crystal & symmetry & method & remark & result \\
\hline
ordered InAs0.75P0.25 & P-43m & PBE+D3(BJ) & doubtful & maximum zone-centre vibrational frequency of the computational cell 291.2 cm-1 \\
Sr3CdIn2Al6Sb3 & P31m & PET-OMAD-S (machine-learned potential) & - & maximum zone-centre vibrational frequency of the computational cell 271.4 cm-1; alloy formation enthalpy from the P3m1 parent compounds SrInAl2Sb and SrCdAl2Sb 1.737 meV per atom \\
Al3GaO6 & Cm & DFT-PBEsol & - & maximum zone-centre vibrational frequency of the computational cell 796.5 cm-1; alloy formation enthalpy from the C2/m parent compounds Ga2O3 and Al2O3 15.28 meV per atom \\
HfGe2Si3N8 & Pm & PET-OMat-S (machine-learned potential) & - & maximum zone-centre vibrational frequency of the computational cell 981.1 cm-1 \\
Cd3ZnTeS3 & R3m & DFT-r2SCAN & - & maximum zone-centre vibrational frequency of the computational cell 274.9 cm-1; alloy formation enthalpy from the P-43m parent compounds Cd3ZnTe4 and Cd3ZnS4 35.17 meV per atom \\
GaBiO3 & R3c & DFT-PBE & - & maximum zone-centre vibrational frequency of the computational cell 623.3 cm-1 \\
ordered CdTe0.75Se0.25 & P-43m & MACE-MPA-0 (machine-learned potential) & - & maximum zone-centre vibrational frequency of the computational cell 149.0 cm-1; alloy formation enthalpy from the F-43m parent compounds CdTe and CdSe 10.93 meV per atom \\
Cd3Hg3Se2STe3 & Cm & DFT-PBEsol & - & maximum zone-centre vibrational frequency of the computational cell 256.9 cm-1; alloy formation enthalpy from the R3m parent compounds CdHgSeTe and CdHgSTe -0.679 meV per atom \\
Na4Ag3AuTe2Se2 & Fmm2 & PET-MAD-S 1.6 (machine-learned potential) & - & maximum zone-centre vibrational frequency of the computational cell 166.4 cm-1 \\
ZrHf2SiO8 & Pmmm & DFT-PBE & - & maximum zone-centre vibrational frequency of the computational cell 854.8 cm-1 \\
SnBiSbTe4 & P2 & PET-OMat-S (machine-learned potential) & - & maximum zone-centre vibrational frequency of the computational cell 145.2 cm-1 \\
ordered Sc0.5In0.5N & P4/mmm & DFT-r2SCAN & - & maximum zone-centre vibrational frequency of the computational cell 526.4 cm-1; alloy formation enthalpy from the Fm-3m parent compounds ScN and InN 60.77 meV per atom \\